Relaxed structures from a DFT study of the aqueous oxidation of the Si-Ge bond of SiH2-Ge on an edge of a ten-atom cage cut from silicon and capped with H, as on a (100) face, with Si elsewhere (a cluster model of SiGe) by HO2⁻; 3 further explicit waters, multistep oxidation

They can include metastable forms and fragments. Learned potentials proposed many of the starting structures.

The reactants' complex (1 Ge, 23 H, 5 O and 9 Si atoms, charge -1, singlet), relaxed in B3LYP-D4 in a continuum of water:
38
pbc="F F F"
Si 3.985 -0.952 0.082
Si 2.562 0.505 1.248
Si 1.246 -0.72 2.757
Si 0.003 -2.36 1.628
Si 1.454 -3.787 0.458
Si 2.729 -2.558 -1.083
Si 1.296 -1.486 -2.6
Ge -0.178 -0.004 -1.426
Si 1.158 1.613 -0.271
Si -1.458 -1.301 0.128
O -3.021 2.461 -0.086
O -4.147 3.365 0.159
O -1.552 3.889 -1.74
O -2.053 2.277 2.361
O -4.07 0.72 -1.767
H 4.824 -0.176 -0.874
H 4.901 -1.634 1.039
H 3.381 1.5 2.001
H 0.311 0.206 3.459
H 2.114 -1.357 3.787
H -0.779 -3.155 2.62
H 2.359 -4.48 1.417
H 0.665 -4.829 -0.257
H 3.651 -3.477 -1.813
H 2.097 -0.717 -3.593
H 0.501 -2.501 -3.346
H -1.102 0.696 -2.449
H 0.304 2.587 0.457
H 1.978 2.369 -1.258
H -2.253 -2.319 -0.613
H -2.402 -0.44 0.886
H -4.779 2.8 0.635
H -3.643 1.373 -1.127
H -0.849 4.282 -1.203
H -2.096 3.344 -1.088
H -1.423 1.543 2.386
H -3.336 0.415 -2.32
H -2.381 2.307 1.408

The products' complex (1 Ge, 23 H, 5 O and 9 Si atoms, charge -1, singlet), relaxed in B3LYP-D4 in a continuum of water:
38
pbc="F F F"
Si 1.462 0.057 3.584
Si 1.733 -1.909 2.335
Si -0.344 -2.978 2.102
Si -2.002 -1.657 1.095
Si -2.099 0.409 2.204
Si -0.037 1.493 2.492
Si 1.002 2.301 0.55
Ge 2.193 0.659 -0.75
Si 2.777 -1.442 0.284
Si -1.736 -1.451 -1.25
O -1.299 0.026 -1.725
O 1.077 1.866 -4.418
O -2.774 2.205 -1.39
O -1.566 0.736 -4.348
O 1.226 0.296 -2.257
H 2.776 0.738 3.763
H 0.94 -0.284 4.938
H 2.637 -2.835 3.083
H -0.155 -4.234 1.32
H -0.784 -3.378 3.47
H -3.299 -2.344 1.389
H -3.045 1.331 1.513
H -2.642 0.192 3.577
H -0.284 2.677 3.369
H 2.012 3.303 0.997
H 0.041 2.997 -0.346
H 3.479 1.3 -1.33
H 4.249 -1.422 0.52
H 2.495 -2.519 -0.704
H -3.042 -1.888 -1.844
H -0.739 -2.492 -1.663
H 1.225 1.302 -3.609
H -2.222 1.373 -1.466
H -2.942 2.307 -0.443
H -1.51 0.442 -3.401
H -0.698 1.159 -4.505
H 1.651 1.483 -5.099
H 0.243 0.18 -2.038

An intermediate (1 Ge, 23 H, 5 O and 9 Si atoms, charge -1, singlet), relaxed in B3LYP-D4 in a continuum of water:
38
pbc="F F F"
Si 1.923 3.651 1.134
Si 2.508 2.931 -1.021
Si 2.964 0.631 -0.946
Si 1.291 -0.685 0.053
Si 0.46 0.278 2.03
Si -0.031 2.563 1.844
Si -1.717 2.775 0.229
Ge -0.943 1.567 -1.719
Si 0.69 3.182 -2.476
Si -0.465 -1.252 -1.395
O -0.212 -3 -1.152
O -1.21 -3.778 -1.878
O -3.25 -3.863 -0.11
O -2.044 -3.256 2.271
O 0.237 -4.287 1.197
H 3.037 3.387 2.091
H 1.704 5.127 1.124
H 3.746 3.647 -1.457
H 4.225 0.389 -0.183
H 3.204 0.129 -2.331
H 1.998 -1.93 0.501
H 1.472 0.061 3.107
H -0.765 -0.468 2.446
H -0.414 3.081 3.194
H -2.947 2.157 0.815
H -2.045 4.227 0.07
H -2.139 1.864 -2.722
H 1.192 2.873 -3.852
H 0.287 4.623 -2.517
H -0.288 -1.195 -2.866
H -1.871 -1.17 -0.934
H -2.881 -3.592 0.769
H -3.886 -3.168 -0.339
H -1.968 -3.818 -1.227
H -1.91 -2.301 2.38
H -1.16 -3.602 1.985
H 0.137 -3.824 0.327
H 1.073 -3.955 1.558
